Relaxed structures from a DFT study of W on Ga's site near the interface of amorphous Al2O3 on amorphous InGa3Zn2O8

They can include metastable forms and reference structures, such as a clean host or a free molecule. Learned potentials proposed many of the starting structures, and made any amorphous part.

A periodic cell (Al104Ga59In20O316WZn40, charge +3), relaxed in HSE06:
540
Lattice="11 11 0 -11 11 0 0 0 25.3497" pbc="T T T"
O -3.126 9.365 0.229
O 7.856 9.366 0.201
Ga -2.634 14.929 0.206
Ga -2.672 3.933 0.282
O 0.282 9.907 0.287
O 0.28 20.919 0.28
In 2.529 3.892 0.406
In 2.538 14.901 0.388
O 5.569 7.183 0.609
Zn 7.486 11.294 0.616
O -5.377 7.195 0.732
Zn -3.43 11.314 0.701
Zn -7.395 11.674 0.684
Zn 3.595 11.685 0.669
Ga -1.413 9.086 0.929
Ga -5.464 16.235 0.924
Ga 5.537 16.242 0.943
Ga -1.42 20.098 0.919
Ga 3.443 7.33 0.985
Ga 3.433 18.336 0.985
O -2.046 5.491 1.12
O 3.68 5.458 1.134
O -2.051 16.491 1.101
O 3.684 16.469 1.113
In -0.016 6.2 1.239
O 1.523 7.728 1.192
O -5.188 14.192 1.188
O 5.812 14.185 1.19
In -0.025 17.193 1.21
O 1.508 18.722 1.177
O -2.013 2.849 1.619
O -2.015 13.85 1.584
Zn -0.065 13.893 1.648
Zn -0.065 2.898 1.68
O 3.296 10.112 1.724
O 0.354 12.005 1.748
O -8.023 13.299 1.67
O 2.983 13.311 1.659
O 0.355 1.014 1.76
O -7.733 10.144 1.782
Zn -9.569 9.685 1.9
Zn 1.448 9.714 1.894
O -2.012 10.545 2.145
O 8.987 10.544 2.124
O 6.278 11.351 2.149
O -4.71 11.346 2.173
O 0.751 4.503 2.34
O -1.13 7.79 2.32
O 0.736 15.498 2.333
O -1.125 18.796 2.312
Ga -4.955 13.085 2.594
Ga 6.039 13.085 2.608
O 3.954 7.818 2.747
Zn -2.698 17.414 2.714
O -5.011 5.504 2.781
Zn -2.705 6.382 2.768
O -7.077 7.82 2.751
O -5.018 16.522 2.756
O 7.242 8.009 3.021
O -3.746 7.987 3.114
Ga -0.712 11.398 3.138
Ga 10.278 11.392 3.134
Zn -2.307 3.595 3.336
Ga -5.391 7.285 3.297
Ga 5.629 7.288 3.321
Zn -2.325 14.644 3.264
Ga 3.878 9.889 3.432
In 7.3 10.014 3.42
Ga -8.197 12.991 3.444
Ga 2.824 13.02 3.439
Ga -7.171 9.896 3.49
In -3.721 9.998 3.455
O 0.374 9.848 3.593
O 0.358 20.842 3.602
O -6.361 13.52 3.821
Zn -6.255 15.552 3.832
O 0.947 6.745 3.901
Ga -0.297 8.094 3.944
O -3.74 13.431 3.948
O 4.649 13.526 3.857
Zn 4.78 15.562 3.905
O 0.946 17.741 3.926
Ga -0.303 19.081 3.948
O 7.25 13.392 3.971
Ga 1.267 4.841 4.074
O 2.878 11.355 4.112
Ga 1.261 15.826 4.065
O -8.176 11.357 4.192
O -2.316 16.236 4.248
O -1.027 1.84 4.291
O -2.313 5.204 4.301
Zn 2.797 7.162 4.266
O -1.018 12.841 4.302
Zn 2.811 18.138 4.289
O -5.585 9.772 4.392
O 5.445 9.787 4.365
O 1.767 2.983 4.547
O 1.758 13.956 4.559
O 3.124 5.241 4.676
O 3.104 16.207 4.664
O -2.394 10.667 4.945
O 8.601 10.658 4.946
O -8.042 8.913 5.034
O 3.004 8.918 5.013
O -5.863 7.216 5.134
Zn 1.628 10.317 5.092
O 5.22 7.24 5.15
Zn -9.438 10.281 5.151
Ga -2.712 12.507 5.23
Ga 8.278 12.483 5.256
Ga -5.519 13.432 5.509
O -0.977 8.029 5.615
Ga 5.466 13.418 5.57
O -5.131 15.246 5.567
O 5.876 15.232 5.626
O -0.993 19.016 5.623
O 0.526 4.7 5.817
O 0.522 15.694 5.807
Zn -0.345 2.938 5.858
Ga 4.681 8.868 5.931
Zn -0.325 13.928 5.863
Ga -6.37 8.845 5.96
O -4.372 12.147 6.126
In -3.232 15.988 6.113
In -3.225 4.961 6.192
O 6.639 12.165 6.222
Zn 4.76 5.838 6.324
Zn 4.79 16.861 6.4
O -2.263 2.85 6.513
In 2.423 3.824 6.486
Zn -0.291 6.337 6.545
O -2.292 13.876 6.517
In 2.451 14.858 6.488
Zn -0.251 17.34 6.523
In -1.934 9.542 6.673
In 9.089 9.541 6.686
O 0.658 10.322 6.707
O -6.959 13.438 6.691
O 0.517 21.233 6.742
O 4.028 13.405 6.753
O -6.444 10.426 7.006
O 4.578 10.394 7.013
O -3.927 9.132 7.228
O 7.076 9.115 7.202
O 0.927 2.453 7.421
O -1.838 5.718 7.443
O 1.266 7.088 7.448
Ga -4.666 10.798 7.397
O 0.961 13.499 7.434
O -1.866 16.775 7.359
Ga 6.346 10.786 7.488
O -4.706 5.981 7.643
O -4.724 16.933 7.588
O 1.226 18.057 7.573
O 3.61 5.078 7.721
Zn -9.553 11.579 7.733
Zn 1.572 11.669 7.674
O 3.609 16.088 7.73
O -6.788 8.02 7.771
O 4.239 7.979 7.784
Ga 0.856 8.795 7.779
Ga 0.755 19.738 7.906
O 8.721 11.229 8.047
O -2.203 11.256 8.042
O -0.9 8.875 8.439
Ga -6.591 12.833 8.369
Zn 2.822 6.736 8.535
Ga 4.435 12.873 8.465
In -2.995 13.245 8.507
In 7.966 13.194 8.482
O -0.998 19.946 8.643
In 6.215 7.767 8.696
Ga -7.143 9.732 8.655
Ga 3.873 9.718 8.661
O -4.886 12.172 8.695
Zn 2.845 17.698 8.686
In -4.829 7.782 8.774
O -7.901 11.687 8.826
O 6.088 12.118 8.808
Ga -5.633 15.75 8.803
O 3.129 11.667 8.856
Ga 5.408 15.806 8.926
O -8.965 9.444 8.963
O 2.073 9.36 9
O -3.913 3.971 9.084
Zn -1.979 16.081 9.087
Ga 0.297 2.668 9.176
Zn -2.267 5.13 9.203
Ga 0.397 13.712 9.213
O -3.875 15.069 9.233
O -1.4 3.186 9.535
O -1.327 14.211 9.489
O 0.213 0.797 9.626
O 5.503 9.636 9.599
O -5.504 9.682 9.612
O -6.559 14.231 9.568
O 4.453 14.272 9.646
Ga 9.561 10.818 9.703
Ga -1.42 10.935 9.721
O 0.252 11.852 9.675
O 1.551 3.861 9.845
O -3.182 7.197 9.925
Ga -1.488 7.872 9.857
O 1.598 14.929 9.887
O -6.12 6.281 9.957
O 5.103 6.112 10.051
O -3.308 18.264 10.066
Ga -1.59 18.883 10.123
O -0.838 17.247 10.211
O -0.829 6.223 10.278
Zn -9.085 10.995 10.323
Zn 1.916 11.015 10.33
O -2.778 12.02 10.524
Zn -4.708 11.239 10.555
O 8.219 11.912 10.579
O 2.351 6.792 10.684
Zn 6.296 11.063 10.73
O 2.195 17.877 10.696
Ga 3.063 3.223 10.764
O -1.247 9.456 10.912
Ga 3.079 14.333 10.856
Zn -3.878 16.55 10.945
In 0.738 5.297 11.136
O -1.266 20.47 11.107
In 0.729 16.417 11.198
O -7.969 9.804 11.322
O 2.99 9.827 11.369
O -8.56 12.658 11.468
O 2.463 12.718 11.532
In -1.936 2.529 11.63
Ga 4.062 6.241 11.58
Zn -3.212 6.276 11.726
In -1.84 13.584 11.662
Ga 4.4 17.351 11.741
Ga 2.225 8.308 11.893
Ga 2.269 19.292 11.91
O 3.431 4.523 12.033
O -0.064 3.295 12.088
O -5.666 12.039 12.057
O -0.084 14.634 12.071
O -2.936 15.34 12.065
O 3.607 15.63 12.067
O -2.79 4.419 12.153
O 5.403 11.878 12.316
O 5.939 6.42 12.413
O -4.945 6.872 12.415
Zn -7.284 11.129 12.534
O 6.305 9.249 12.614
Zn 3.654 11.157 12.603
Ga -1.181 9.076 12.733
O -0.579 0.702 12.77
Ga 1.095 1.514 12.761
O -0.698 12.101 12.77
Ga 1.081 12.538 12.811
Ga -0.66 20.798 12.848
O -2.534 7.832 12.909
O 0.604 8.242 12.863
O 3.509 7.439 12.968
O -7.459 7.483 12.996
O 0.718 19.487 13.029
O 0.626 5.534 13.188
O -2.544 18.676 13.194
W 6.73 7.755 13.342
O 0.625 16.739 13.282
Ga -4.797 12.845 13.419
Ga -4.288 8.233 13.512
O -8.98 11.049 13.529
O 1.926 11.046 13.553
Ga 6.249 12.785 13.628
O 8.127 12.963 13.645
O -2.962 13.1 13.624
O -5.019 14.648 13.731
Al 0.119 3.968 13.796
Zn 4.137 4.162 13.766
O -4.448 10.026 13.77
O 6.082 14.605 13.765
Al -3.217 15.132 13.792
Al 0.117 15.137 13.83
Zn 4.209 15.153 13.795
Al -3.145 4.124 13.855
O 1.344 13.847 14.009
O 1.351 2.731 14.054
Al 0.662 6.976 14.139
O -1.277 10.045 14.281
Al 0.701 18.156 14.265
O 9.618 10.043 14.536
Ga -1.574 11.974 14.52
O -1.46 4.029 14.58
O -1.531 15.139 14.565
Ga 9.382 11.928 14.742
O -3.6 16.704 14.744
O -3.488 5.614 14.834
Al -7.237 7.516 14.828
Al 3.625 7.488 14.82
O 4.217 5.745 15.027
O 5.817 7.712 15.023
O 4.231 16.73 15.019
O -5.173 7.637 15.118
O -7.553 9.312 15.107
O 3.306 9.278 15.092
O -5.466 12.349 15.125
O 2.021 6.731 15.18
O -0.692 7.296 15.164
Al -8.91 10.476 15.167
Al 1.968 10.496 15.204
O 2.102 17.85 15.244
Al -4.505 10.83 15.309
O 5.493 12.479 15.34
O -0.643 18.306 15.356
O 3.315 3.45 15.501
O 3.271 14.498 15.514
Al -5.115 5.849 15.666
Al -2.21 6.536 15.737
Al -1.035 9.017 15.717
Al -5.162 16.785 15.734
Al -2.207 17.5 15.676
Al 1.507 2.494 15.829
O -0.477 12.962 15.797
Al 1.445 13.554 15.792
O 0.782 15.34 15.826
Al 2.496 16.179 15.833
O -0.446 1.917 15.905
O 0.811 4.272 15.851
Al 2.509 5.106 15.853
O -2.892 11.335 15.886
Al -1.018 19.992 16.004
O 0.727 20.668 16.019
O -2.645 8.275 16.097
O 0.603 9.69 16.08
O 8.076 11.444 16.097
O -8.645 11.964 16.062
O 2.263 12 16.056
O -2.699 19.207 16.134
Al -6.181 13.692 16.16
Al 4.729 13.865 16.294
Al -1.176 14.599 16.348
Al -1.046 3.679 16.37
Al 6.338 11.379 16.409
O -5.202 9.809 16.538
O 5.692 9.794 16.547
O -5.154 15.133 16.518
O 5.838 15.217 16.574
Al 4.016 9.316 16.737
Al -4.309 8.258 16.757
Al 6.673 8.28 16.797
Al -6.86 9.342 16.758
O -2.748 3.031 16.874
O -1.861 5.284 16.943
O 4.019 7.598 16.93
O -2.859 13.841 16.93
O -2.044 16.195 16.891
O -6.897 7.627 17.007
O -4.173 6.422 17.179
O -4.36 17.457 17.196
Al -3.573 4.532 17.347
Al -3.624 15.356 17.389
Al -2.944 12.179 17.456
O 2.618 5.293 17.587
O -8.029 10.195 17.634
O 2.876 10.211 17.6
Al 8.244 12.463 17.568
O 2.613 16.324 17.58
O -6.593 12.955 17.665
O 4.268 13.014 17.722
O 1.656 2.59 17.77
Al 1.109 9.633 17.838
O 1.56 13.622 17.757
Al 1.221 20.642 17.757
Al -8.206 12.026 17.92
Al 2.675 12.048 17.934
O 6.589 12.027 18.039
Al 2.9 6.953 18.148
Al 2.924 17.984 18.146
O -0.737 20.169 18.08
O -0.541 3.516 18.21
O 1.483 7.962 18.244
O -0.658 14.507 18.177
O 1.465 18.975 18.225
O -0.659 9.144 18.345
O -4.367 11.614 18.335
Al 1.281 4.352 18.399
Al 1.265 15.37 18.354
O -4.04 8.558 18.484
O 6.917 8.55 18.529
O -1.556 11.835 18.49
Al 0.093 1.852 18.565
O -9.988 11.231 18.576
O 0.974 11.277 18.599
O 9.517 11.92 18.588
Al -0.027 12.859 18.561
O 0.184 16.753 18.571
O 0.244 5.766 18.673
Al -3.685 17.813 18.943
Al -1.423 5.102 18.982
Al -3.642 6.865 18.974
Al -0.161 7.477 19.042
Al -1.458 16.084 18.96
Al -0.172 18.456 18.955
O -3.365 4.78 19.083
O -1.908 6.882 19.141
O -3.423 15.809 19.076
O -1.934 17.884 19.065
Al -5.76 12.556 19.212
Al 5.186 12.599 19.228
Al -4.528 10.072 19.406
Al -1.467 10.299 19.421
Al 9.585 10.299 19.356
O 4.675 9.27 19.62
O -6.178 9.353 19.643
O -7.5 11.937 19.664
O 3.443 11.911 19.681
O 3.537 6.742 19.764
Al 6.41 9.758 19.777
O 3.545 17.805 19.763
O 1.993 4.227 20.093
O -4.954 6.426 20.078
O 6.038 6.436 20.126
O -4.927 13.906 20.13
O 1.971 15.278 20.065
O 8.104 10.157 20.23
O 6.05 13.888 20.188
O 0.619 1.907 20.263
O -2.965 10.103 20.264
O 0.541 12.956 20.261
O 5.864 11.422 20.437
Al -9.88 11.157 20.478
Al 1.036 11.204 20.504
Al -4.781 15.687 20.549
Al 6.229 15.683 20.536
Al -6.001 7.829 20.631
Al 4.897 7.759 20.625
O -8.781 9.748 20.592
O 2.085 9.727 20.579
Al 3.751 10.411 20.637
O -5.203 11.465 20.625
O -1.108 4.718 20.697
Al -7.104 10.476 20.68
O -1.134 15.724 20.674
O 0.27 18.514 20.668
Al 3.025 5.47 20.848
O 0.24 7.491 20.769
Al 3.031 16.52 20.828
O -0.427 21.338 20.778
O -0.521 10.434 20.855
Al 1.434 3.019 21.282
O 6.383 8.743 21.348
Al 1.4 14.07 21.252
O 4.459 4.575 21.389
O 4.457 15.619 21.389
Al 6.704 12.709 21.525
Al -4.326 12.805 21.483
Al 0.127 16.85 21.54
Al 1.818 19.166 21.534
Al 0.143 5.806 21.58
Al 1.77 8.158 21.573
O -4.651 8.569 21.601
O 1.901 6.251 21.947
O -7.313 8.192 21.88
O 3.651 8.234 21.876
Al -3.299 9.554 21.915
Al 7.758 9.673 21.923
O 1.882 17.274 21.923
O -3.732 4.909 22.038
O -2.651 13.339 21.968
O 8.366 13.394 21.952
O -3.716 15.867 22.024
Al -2.062 4.245 22.118
Al -2.034 15.2 22.138
O -9.872 11.427 22.272
O 1.108 11.436 22.288
O -8.197 13.439 22.279
O 2.775 13.481 22.251
O 0.537 3.985 22.41
O 3.995 10.953 22.412
O 0.492 15.014 22.389
O -6.979 10.922 22.487
Al -0.289 10.204 22.632
Al 4.239 14.394 22.647
Al -0.257 21.233 22.605
O -1.805 9.034 22.732
O 7.077 11.145 22.724
Al -6.758 14.378 22.672
O -5.274 13.445 22.846
O 5.709 13.438 22.833
O -1.13 17.068 22.766
O -1.795 20.123 22.755
O -1.134 5.948 22.851
O -3.799 11.098 22.853
Al 2.583 11.854 23.034
O 0.909 19.857 23.037
O 0.907 8.857 23.066
Al -8.403 11.813 23.058
O 5.122 6.448 23.257
Al -4.357 5.791 23.448
Al -4.33 16.781 23.417
O -5.93 6.4 23.457
Al -6.705 7.928 23.485
Al 4.271 7.917 23.477
Al -5.523 10.811 23.53
Al 5.44 10.834 23.471
Al -2.467 12.363 23.461
Al -1.656 18.508 23.541
Al -1.667 7.454 23.564
Al 8.788 12.77 23.57
O -1.66 3.603 23.939
O -0.97 11.482 23.892
O 10.087 11.585 23.894
O -1.672 14.776 23.929
O -3.342 7.12 24.038
O 5.484 9.149 24.036
O -3.346 18.155 23.972
Al 0.11 3.994 24.077
O -5.525 9.15 24.143
Al 0.091 14.977 24.064
O -6.867 14.51 24.424
O 4.126 14.483 24.41
O 2.961 8.015 24.633
O -8.032 8.053 24.642
O -8.831 11.558 24.706
O 2.167 11.562 24.687
O -4.287 4.602 24.825
Al 1.132 8.404 24.8
Al -5.224 13.588 24.766
Al 5.767 13.582 24.75
O -4.304 15.616 24.81
Al 1.136 19.419 24.781
O 5.177 11.848 24.886
O -5.827 11.87 24.901
O -3.41 12.917 24.86
O 7.581 12.936 24.861
O 0.977 5.181 25.01
O -0.644 7.708 24.992
Al 6.646 8.21 25.014
O 0.98 16.157 25.001
O -0.654 18.731 24.985
O 0.607 2.632 25.094
Al -4.342 8.199 25.07
O 0.57 13.602 25.063
Al 0.457 11.763 25.227
Al 0.475 0.776 25.251
